{"compound": "tetragonal LaCoIrGe2", "space_group": "I-4m2", "method": "HSE06", "elastic constant C33 [GPa]": 192.1, "elastic constant C44 [GPa]": 102.0, "Poisson's ratio (Hill average)": 0.227, "longitudinal speed of sound in a polycrystal [km/s]": 5.042, "transverse speed of sound in a polycrystal [km/s]": 2.995, "elastic Debye temperature [K]": 378.4}
{"compound": "Sc3Pd2Al3Si", "space_group": "P-62m", "method": "HSE06", "elastic constant C33 [GPa]": 152.9, "elastic constant C44 [GPa]": 69.79, "Poisson's ratio (Hill average)": 0.260, "longitudinal speed of sound in a polycrystal [km/s]": 6.342, "transverse speed of sound in a polycrystal [km/s]": 3.615, "elastic Debye temperature [K]": 459.8}
{"compound": "NbPtGe", "space_group": "P63mc", "method": "HSE06", "elastic constant C33 [GPa]": 219.7, "elastic constant C44 [GPa]": 56.14, "Poisson's ratio (Hill average)": 0.363, "longitudinal speed of sound in a polycrystal [km/s]": 4.631, "transverse speed of sound in a polycrystal [km/s]": 2.147, "elastic Debye temperature [K]": 285.8}
{"compound": "trigonal Rh2CuAl2", "space_group": "P3m1", "method": "PBEsol", "elastic constant C33 [GPa]": 300.0, "elastic constant C44 [GPa]": 34.95, "Drude plasma energy (mean over directions) [eV]": 4.272, "Drude plasma energy (in the basal plane) [eV]": 4.654, "Drude plasma energy (along c) [eV]": 3.383, "resistivity times mean free path, ρλ (mean over directions) [10⁻¹⁶ Ω m²]": 14.97}